According to r2SCAN+rVV10, ordered Mg0.5Cd0.5Cl in No. 12 (remark: without LO-TO splitting) has a highest phonon wavenumber at q = 0 (without LO–TO splitting) of 381 cm^-1. According to LDA, Hf4TaC5 in I4/m (remark: doubtful: it includes the strain energy of another functional's geometry) has a ΔE_f of -1.04 eV atom⁻¹. At the HSE06 level, ScWN3 in C2/m shows a theoretical energy band gap of 1.28 eV. At the PBEsol level, WCoGe in No. 62 shows a ΔE_f of -0.08 eV atom⁻¹. At the PET-OMAD-S (machine-learned potential) level, zinc-blende Sn0.5Ge0.5 shows a volume of 28.5 Å³ per atom. According to MACE-MPA-0 (machine-learned potential), AlNiO3 in No. 161 has a volume of 9.2 Å³ per atom. At the LDA level, PN2F5 in No. 71 (remark: doubtful: it includes the strain energy of another functional's geometry) shows a ΔE_f of -2.02 eV atom⁻¹. At the HSE06 level, antifluorite Mg2C ([111] axis strained uniaxially by -2%) shows a theoretical minimum vertical band gap of 2.358 eV, a total energy per atom referenced to zero strain of 2.741 meV atom⁻¹ and a tension-positive uniaxial stress of -3.418 GPa. At the LDA level, Ta5Ru in Cmmm (+1.5% shear strain between [010] and [100]) shows a mean density of states in a window of roughly ±0.2 eV centred on E_F of 0.744 states/eV per atom. At the SOGGA11 level, Mn2Ni3 in No. 166 (remark: doubtful: the run may have ended in a false, metastable or unconverged electronic or spin state) shows a mean density of states in a window of roughly ±0.2 eV centred on E_F of 1.917 states/eV per atom and a max. atomic spin moment m_s of 0.000 μB. At the r2SCAN level, AuCu2Li in No. 119 ((110)-plane biaxial strain: +1.6%) shows a lattice parameter along the a axis of 3.761 Å, a lattice parameter c of 7.591 Å, a mass density of 10.24 g/cm³, an average nearest-neighbor distance of 2.623 Å, a shortest Au nearest-neighbour distance of 2.623 Å and a maximum first-shell bond length around gold of 2.695 Å. According to EV93, AmBr2 in No. 14 (remark: doubtful) has an electron band mass of 0.73 m₀. According to r2SCAN, HgFeRh4Al2 in No. 123 has a C13 of 163.7 GPa, a C33 of 276.4 GPa, a C44 of 105.2 GPa, a max. atomic spin moment m_s of 3.463 μB, a ν_H of 0.318 and a longitudinal acoustic velocity (polycrystalline average) of 5.455 km s⁻¹. At the r2SCAN level, LaZn2GeC in No. 63 ((001)-plane biaxial strain: +0.8%) shows a mean density of states in a window of roughly ±0.2 eV centred on E_F of 0.409 states/eV per atom, a total energy per atom referenced to zero strain of 1.136 meV atom⁻¹ and a half-trace of the in-plane stress tensor (compression negative) of 1.246 GPa. According to AM05, Mg5RhCu in No. 123 has a volume of 18.9 Å³ per atom. According to r2SCAN+D3(BJ), C18H16S2 in No. 14 has a theoretical minimum vertical band gap of 2.884 eV. According to PET-OMat-S (machine-learned potential), ordered In0.25Al0.5Ga0.25P0.75As0.25 in No. 6 has a ΔE_f of -0.44 eV atom⁻¹. According to HSE06, ordered CsAl0.5Ga0.5C2O6 in No. 2 ([100] axis strained uniaxially by +1%) has an onset energy of strong light absorption (abs. coeff. 10/μm) of 7.149 eV, a reflectivity at 589 nm of 5.534 %, an index of refraction n for 589 nm light of 1.615, an extinction coefficient at 589 nm of 0.000, an index of refraction n for 193 nm light of 1.856 and an extinction coefficient at 193 nm of 0.012. According to HSE06, MnFePtCo in Imm2 (-1.2% uniaxial strain along [100]) (remark: doubtful: it relaxed to a cell whose proportions differ from the given one's by over 8%) has a theoretical energy band gap of 0.00 eV. According to HSE06, Ti2TaSe2Te4 in No. 156 has a mean density of states in a window of roughly ±0.2 eV centred on E_F of 0.381 states/eV per atom. According to MACE-MPA-0 (machine-learned potential), delta-Al3Ni2 (shear strain of +4.5% between the [1-100] and [11-20] directions) has a total energy per atom referenced to zero strain of 7.016 meV atom⁻¹ and a tangential stress of 3.591 GPa. At the HSE06 level, ordered Ba0.5Sr0.5HfO3 in No. 225 shows a volume of 14.3 Å³ per atom. At the PBEsol level, Pt4CoAl5 in P4/mmm shows a volume of 13.8 Å³ per atom. According to SOGGA11, MnZnF4 in No. 2 (remark: not the ground state) has a net spin moment of 0.83 Bohr magnetons per atom.